Computed values

1. Cu (Fm-3m), interstitial H, 108-site supercell: r²SCAN (remark: not checked against measurements) energy by which it is favoured over off-centre substitutional H on the Cu site (bulk reservoir for any replaced atom) 0.87 eV